Computed values

Q: What does LDA (VWN) give for NdY (R-3m) (remark: not the ground state)?
A: The net magnetic moment is 2.05 μB per atom.

Task: estimate the r2SCAN result for orthorhombic ZnMgSr4N4 (#65).
Answer: volume 19.6 Å³ per atom

Task: estimate the LDA result for neutral antisite Ta on the W sublattice in hexagonal MoWTa2N4 (#187) (32-atom cell).
Answer: density of states within about 0.4 eV of the Fermi level 0.310 states/eV per atom

Q: What does LDA give for tetragonal PbSnGe2Se4 (#123)?
A: The formation energy is -0.30 eV per atom.